crystal; symmetry; theory; remark; net moment [μB per atom]
InLa2Sb4; P-4m2, tetragonal; r2SCAN+rVV10; -; 0.00
CN3Ti6; P21/m, monoclinic; DFT (r2SCAN); -; 0.00
BiIn2Te3; Immm; r2SCAN+rVV10; -; 0.00
Ge2Mn6SmSn4; P6/mmm, hexagonal; DFT (r2SCAN); 4f moments left out; 0.00
gallium antimonate; Cmmm, orthorhombic; DFT (r2SCAN); -; 0.00
skutterudite Ge3Ir2S3; -; DFT (r2SCAN); -; 0.00
Cd2ZnSe3; Imm2; r2SCAN+rVV10; -; 0.00
GeSb3Zr4; Pm-3m, cubic; DFT (r2SCAN); -; 0.00